First-principles data

| Formula | System | Method | Remark | Conduction band minimum of the slab's upper half relative to vacuum [eV] |
|---|---|---|---|---|
| β-Si3N4(0001) slab functionalized with F (6.0 nm⁻²) and NH (6.0 nm⁻²), with HF subsequently adsorbed at 1.3 nm⁻² | 1.50 nm² slab cell | HSE06//r2SCAN+rVV10 | a rebuilt layer, which a real surface needn't reach | -0.76 |